Al<sub>2</sub>In<sub>3</sub>N<sub>2</sub>P<sub>3</sub> (Imm2, No. 44), (100)-oriented surface, d<sub>slab</sub> = 3.8 Å by HSE06 → computed E<sub>g</sub> 1.65 eV
NbVO<sub>4</sub> (Cmm2, No. 35), (100)-oriented surface, d<sub>slab</sub> = 9.9 Å by HISS → computed E<sub>g</sub> 0.00 eV